A Ga atom (bonded to 4 O at 1.82 to 1.88 Å) (the lower in coupling of 2 such) in amorphous indium gallium zinc oxide with an atomic ratio of In:Ga:Zn = 2:3:1 (sample 1, generated by quenching, no defect introduced) was studied in DFT (r2SCAN) (remark: such values missed their lab check; a learned potential made the glass), where its quadrupole coupling C_Q of ⁷¹Ga equals -10.9 MHz and its field-gradient asymmetry η equals 0.34.
Within DFT (r2SCAN), the recoil ejection of O from the surface of fluorinated monoclinic HfO2(001), with 7.6 bridging F per nm² (O knocked outward at 0° to the surface normal, starting 1.71 Å below the highest atom, 3 O-Hf bonds to the substrate, 1.06 nm² supercell at 0 K) is found to have a mean length of its O-Hf bonds to the surface (before the kick) of 2.09 Å, a Bader charge of the kicked O (before the kick) of -1.30 e and a mean Bader charge of the Hf bonded to it (before the kick) of 2.64 e.
Within transition-state theory on r²SCAN+rVV10, the reaction C5H5* + H* → CpH (ligand's removal by adsorbed hydrogen; following CpH → C5H5* + H*) on Ir(111) surface, no adsorbates or surface termination groups (surface cell area 1.02 nm²) (remark: not checked against measurements; the products lie above the transition state) is found to have a log10 of the rate constant of crossing the barrier in s⁻¹ (100 °C) of 1.1, a log10 of the rate constant of crossing the barrier in s⁻¹ (200 °C) of 3.6, a log10 of the rate constant of crossing the barrier in s⁻¹ (300 °C) of 5.3 and a log10 of the rate constant of crossing the barrier in s⁻¹ (400 °C) of 6.4.
Within DFT (r2SCAN), substitutional Si on the Ru site at the Σ3 (111)[1-10] symmetric tilt grain boundary of CsCl-type RuAl (one Ru atom replaced by solute per 0.62 nm² of GB, 2.6 Å from the boundary plane) (remark: not checked against measurements) is found to have a segregation energy from a substitutional site in bulk RuAl (negative if bound) of 0.18 eV.